{"formula": "Sc₂In₂P₃F₃", "sg": "C2, no. 5", "xc": "PET-MAD-S 1.6 (machine-learned potential)", "shear modulus (Hill average) [GPa]": 19.27, "Young's modulus (Hill average) [GPa]": 51.45, "Poisson's ratio (Hill average)": 0.335, "longitudinal speed of sound in a polycrystal [km/s]": 4.511, "transverse speed of sound in a polycrystal [km/s]": 2.247, "elastic Debye temperature [K]": 274.6}
{"formula": "γ-TeO₂", "xc": "TM", "mean electron effective mass [electron masses]": 0.74}